Simulation summary

orthorhombic Ba₂IrAuCd₄ (Amm2) by PBEsol → volume 25 Å³/atom